Computed values

1. C on O's site near the interface of amorphous SiO2 on amorphous InGaZnO4, 1.2 Å into the amorphous SiO2 from interface 1: HISS (remark: one site in one model; includes a wider rearrangement of the stack; an unsure charge correction; its depth differs with its charge; the same calculation in HSE06 missed its lab check) transition level above valence band of amorphous InGaZnO4 (+6/+4) 1.55 eV